Calculated properties

formula	space group	lab value	method	result
HoCu3CrTi3O12	R-3	-	r²SCAN+U	density 6.15 g/cm³; energy above competing phases 9 meV/atom
ThOSe	P4/nmm	density = 9.49 g/cm³ (PbFCl type, X-ray density, X-ray diffraction)	r²SCAN+rVV10	density 9.52 g/cm³; energy above competing phases -109 meV/atom; cohesive energy 7.24 eV/atom